Simulation summary

Task: estimate the PBEsol result for a sheet of NiClI (+1.2% biaxial strain in its plane).
Answer: mean in-plane stress, positive in tension 0.615 N/m

Q: What does RPBE give for a nanosheet of TiZrSe₄ (+2% biaxial strain in its plane)?
A: The mean in-plane stress, positive in tension is 1.365 N/m.

Q: What does r2SCAN give for a nanosheet of copper tungsten sulfide (+4% biaxial strain in its plane)?
A: The mean in-plane stress, positive in tension is 2.087 N/m.

Task: estimate the PBEsol result for a nanosheet of VHf₂Se₆ (+1.2% biaxial strain in its plane).
Answer: mean in-plane stress, positive in tension 1.351 N/m

Task: estimate the LDA result for a sheet of GeSSe (-3% biaxial strain in its plane).
Answer: mean in-plane stress, positive in tension -3.166 N/m

Task: estimate the PBEsol result for a sheet of GeSb2S4 (+1% biaxial strain in its plane) (remark: doubtful).
Answer: mean in-plane stress, positive in tension 1.045 N/m

Task: estimate the LDA result for a sheet of GeSnSe4 (+2.4% biaxial strain in its plane).
Answer: mean in-plane stress, positive in tension 2.037 N/m

Task: estimate the PBEsol result for a sheet of PtTe2 (+4% biaxial strain in its plane).
Answer: mean in-plane stress, positive in tension 3.117 N/m

Q: What does LDA give for a sheet of WMoSe4 (+4.5% biaxial strain in its plane)?
A: The mean in-plane stress, positive in tension is 5.761 N/m.

Task: estimate the LDA result for a sheet of CdTeMoO6 (+1.5% biaxial strain in its plane).
Answer: mean in-plane stress, positive in tension 2.444 N/m

Task: estimate the PBEsol result for a nanosheet of hafnium silicon telluride (+2% biaxial strain in its plane).
Answer: mean in-plane stress, positive in tension 3.895 N/m

Task: estimate the PBE result for a sheet of PbSnO2 (+3.2% biaxial strain in its plane).
Answer: mean in-plane stress, positive in tension 1.685 N/m

Task: estimate the CHGNet 0.3.0+D3(BJ) (machine-learned potential) result for a nanosheet of Al₄TeSe₂S (+3% biaxial strain in its plane).
Answer: mean in-plane stress, positive in tension 1.150 N/m

Q: What does LDA give for a sheet of Sb2Se2Te (+3% biaxial strain in its plane)?
A: The mean in-plane stress, positive in tension is 2.434 N/m.

Task: estimate the PBEsol result for a nanosheet of indium(III) telluride (+2% biaxial strain in its plane).
Answer: mean in-plane stress, positive in tension 1.597 N/m